Computed values

Crystal	Case	Theory	Remark	Bader charge of Zn (ground state) [e]	Bader charge of Zn (with the core hole, counting its charge) [e]	Range of the initial-state Zn 2p3/2 shifts over the like atoms (highest less lowest) [eV]
hydroxylated wurtzite ZnO(0001) with a bridging OH density of 5.6 × 10¹⁴ cm⁻²	surface Zn atom (bonded to 3 O, and to O of the adsorbate; 1.4 Å below the adsorbate-free surface's top heavy atom; one of 2 alike) beside intact adsorbed Mo(CO)6, surface coverage 0.92 nm⁻²	r2SCAN on r2SCAN+rVV10 geometries	the slab has an unscreened polarization field; a bond of the surface opens	1.29	1.87	0.30